DFT results

According to PET-OMAD-S (machine-learned potential), rhombohedral C2 N2 Ta1 Ti3 (R-3m) (+2.25% biaxial strain in the (10-10) plane) has a strain energy of 15.29 meV per atom and an average in-plane stress (σxx + σyy)/2 (tensile > 0) of 10.79 GPa.

According to r²SCAN, monoclinic Ba6 S1 Se4 (C2/m) (+2% biaxial strain in the (100) plane, other dimensions held) has a strain energy of 6.500 meV per atom and an average in-plane stress (σxx + σyy)/2 (tensile > 0) of 1.380 GPa.

At the MACE-MPA-0 (machine-learned potential) level, AlB2-type MnB2 (P6/mmm) (+2.25% shear strain between [1-100] and [0001]) shows a strain energy of 2.165 meV per atom and a tangential stress of 4.312 GPa.

According to MACE-MPA-0 (machine-learned potential), a 2D sheet of Mo1 S2 Se2 Ta1 (+4% uniaxial strain along a shortest lattice vector, other dimensions held) has a strain energy of 12.34 meV per atom and a 2D uniaxial stress σ (positive in tension) of 2.958 N/m.

According to PET-OMat-S (machine-learned potential), orthorhombic intermetallic Ni5Ag3 (Fmmm) (-3.6% uniaxial strain along [100], other dimensions held) has a strain energy of 14.65 meV per atom and a uniaxial tensile stress (negative in compression) of -10.53 GPa.

At the PET-OMat-S (machine-learned potential) level, InSc4N5 (I4/m) (+1.5% biaxial strain in the (001) plane, other dimensions held) shows a strain energy of 6.912 meV per atom and an average in-plane stress (σxx + σyy)/2 (tensile > 0) of 6.014 GPa.

At the PBEsol level, cubic intermetallic TaMo15 (Pm-3m) (+1.5% biaxial strain in the (001) plane) (remark: doubtful) shows a strain energy of 11.64 meV per atom.

At the PET-OMat-S (machine-learned potential) level, scheelite-type YVO4 (I41/a) (-2.4% biaxial strain in the (100) plane) shows a strain energy of 9.041 meV per atom and an average in-plane stress (σxx + σyy)/2 (tensile > 0) of -4.908 GPa.

At the HSE06 level, monoclinic C1 Ge4 Si4 Sn1 (Cm) (+0.75% biaxial strain in the (100) plane) shows a strain energy of 1.348 meV per atom and an average in-plane stress (σxx + σyy)/2 (tensile > 0) of 1.429 GPa.

At the vdW-DF level, 6H-ZnS (-2% biaxial strain in the (10-10) plane) shows a strain energy of 5.724 meV per atom and an average in-plane stress (σxx + σyy)/2 (tensile > 0) of -2.221 GPa.

According to SevenNet-l3i5 (machine-learned potential), rhombohedral ordered Mg0.8Zn0.2S (R3m) (-1.5% uniaxial strain along [11-20]) has a strain energy of 0.972 meV per atom and a uniaxial tensile stress (negative in compression) of -0.925 GPa.

According to MACE-MPA-0 (machine-learned potential), orthorhombic intermetallic Ti5CrMn6 (Immm) (+3% uniaxial strain along [010]) has a strain energy of 9.015 meV per atom and a uniaxial tensile stress (negative in compression) of 7.159 GPa.

According to PBEsol, Ag12CuIn3 (P4/mmm) (-1.2% uniaxial strain along [110]) (remark: doubtful) has a strain energy of 0.872 meV per atom.

According to PET-OMat-S (machine-learned potential), trigonal ordered Al0.25Ga0.75As0.25Sb0.75 (P3m1) (-2% biaxial strain in the (0001) plane) has a strain energy of 8.482 meV per atom and an average in-plane stress (σxx + σyy)/2 (tensile > 0) of -2.429 GPa.

At the r²SCAN level, tetragonal Ag1 Al1 In1 Li1 S4 (I-4) (+2.25% shear strain between [001] and [100]) shows a strain energy of 0.984 meV per atom and a tangential stress of 0.637 GPa.

According to MACE-MPA-0 (machine-learned potential), In2AsP (P4/mmm) (+0.75% shear strain between [001] and [110]) has a strain energy of 0.096 meV per atom and a tangential stress of 0.183 GPa.

At the rigid-ion Morse (force field) level, tetragonal CaTiO3 (I4/mcm) (+1.5% uniaxial strain along [110]) shows a strain energy of 1.588 meV per atom and a uniaxial tensile stress (negative in compression) of 2.957 GPa.

According to MACE-MPA-0 (machine-learned potential), wurtzite-kesterite Cu2ZnSiS4 (-4.5% biaxial strain in the (001) plane, other dimensions held) has a strain energy of 47.01 meV per atom and an average in-plane stress (σxx + σyy)/2 (tensile > 0) of -10.10 GPa.

At the r²SCAN level, cubic intermetallic CuIr7 (Fm-3m) (-3% biaxial strain in the (001) plane, other dimensions held) shows a strain energy of 66.57 meV per atom and an average in-plane stress (σxx + σyy)/2 (tensile > 0) of -27.69 GPa.

According to PET-OMAD-S (machine-learned potential), Mo3GeSi5 (I4mm) (+2% biaxial strain in the (110) plane) has a strain energy of 15.50 meV per atom and an average in-plane stress (σxx + σyy)/2 (tensile > 0) of 8.732 GPa.

At the PET-OMAD-S (machine-learned potential) level, Pd10CdGaAs2 (Pmmm) (-1% biaxial strain in the (100) plane) shows a strain energy of 1.854 meV per atom and an average in-plane stress (σxx + σyy)/2 (tensile > 0) of -1.980 GPa.

At the SevenNet-0 (machine-learned potential) level, Co2Pt2Ni3Al7 (P4/mmm) (+2% biaxial strain in the (001) plane, other dimensions held) shows a strain energy of 9.901 meV per atom and an average in-plane stress (σxx + σyy)/2 (tensile > 0) of 5.826 GPa.

At the PBEsol level, rhombohedral calcium technetium fluoride CaTcF6 (R-3) (-3% biaxial strain in the (0001) plane, other dimensions held) shows a strain energy of 4.741 meV per atom and an average in-plane stress (σxx + σyy)/2 (tensile > 0) of -0.341 GPa.

At the r²SCAN+D3(BJ) level, rhombohedral S3 Se3 Sn2 Ti1 (R3) (+2% uniaxial strain along [11-20]) shows a strain energy of 2.750 meV per atom and a uniaxial tensile stress (negative in compression) of 1.921 GPa.

According to MS-PBEl, Nb2Co2SiGe (P-4m2) (+1.2% uniaxial strain along [001]) has a strain energy of 1.839 meV per atom and a uniaxial tensile stress (negative in compression) of 3.427 GPa.

At the r²SCAN level, monoclinic Ag2 Cd1 Ge1 Se3 Te1 (Cm) (-1% uniaxial strain along [100]) shows a strain energy of 0.403 meV per atom and a uniaxial tensile stress (negative in compression) of -0.451 GPa.

According to r²SCAN, cubic scandium silver sulfide Sc5AgS8 (F-43m) (+1% biaxial strain in the (111) plane) has a strain energy of 1.511 meV per atom and an average in-plane stress (σxx + σyy)/2 (tensile > 0) of 1.170 GPa.

According to HSE06, cubic F1 Mg6 N1 Si2 (Fm-3m) (+0.8% biaxial strain in the (111) plane) has a strain energy of 0.992 meV per atom and an average in-plane stress (σxx + σyy)/2 (tensile > 0) of 1.263 GPa.

At the CHGNet 0.3.0 (machine-learned potential) level, orthorhombic intermetallic NbPd2 (Immm) (+1% uniaxial strain along [100]) shows a strain energy of 0.448 meV per atom and a uniaxial tensile stress (negative in compression) of 0.776 GPa.

According to MEAM (force field), 15R-SiC (R3m) (-1.6% uniaxial strain along [1-100]) has a strain energy of 2.989 meV per atom and a uniaxial tensile stress (negative in compression) of -5.744 GPa.

At the MACE-MPA-0 (machine-learned potential) level, Hf6CrSn2 (P-62m) (+1.2% biaxial strain in the (10-10) plane) shows a strain energy of 2.865 meV per atom and an average in-plane stress (σxx + σyy)/2 (tensile > 0) of 1.813 GPa.

According to PET-OMat-S (machine-learned potential), orthorhombic titanium platinum germanide TiPtGe2 (Pmc21) (-3% uniaxial strain along [010]) (remark: doubtful: it relaxed to a cell whose proportions differ from the given one's by over 8%) has a strain energy of 3.447 meV per atom and a uniaxial tensile stress (negative in compression) of -1.855 GPa.